Simulation summary

Calculations on Sn2In3Pd4 (C2/m, no. 12) with GGA-PBEsol yield a volume per atom of 19.5 Å3/atom.